| Formula | Space group | Functional | Remark | Electronic density of states near the Fermi level (within about 0.2 eV) [states/eV per atom] | Spin polarisation in the vicinity of the Fermi level [%] | Largest local spin magnetic moment μ_spin [Bohr magnetons] |
|---|---|---|---|---|---|---|
| SbVSe4 | P-6m2, no. 187 | DFT (LDA) | - | 0.513 | -30.67 | 0.980 |
| MoTiCr2N4 | P2/m, no. 10 | DFT-r2SCAN | doubtful | 0.406 | 36.74 | 2.666 |